First-principles data

* BrCoSe in C2/m, 2D sheet, 3 ML: r²SCAN+rVV10 EA 4.7 eV
* TiRu3Al2 in Cmmm, (010) surface, 6.3 Å film: r2SCAN D(E) averaged from about 0.2 eV below to about 0.2 eV above EF 0.779 states/eV per atom
* MgZr2Sn in I4/mmm, neutral Zr-on-Mg antisite, 36-atom cell, from the pure elements: HSE06 (remark: doubtful: it includes the strain energy of another functional's geometry) formation energy E_f -0.1 eV
* AgCdInSe3 (010) surface in Cm, thickness t = 4.3 Å: HSE06 mean distance to the closest neighbouring atom 2.545 angstrom, z_max − z_min of the slab's atomic positions 2.912 angstrom, min. internuclear distance 2.514 angstrom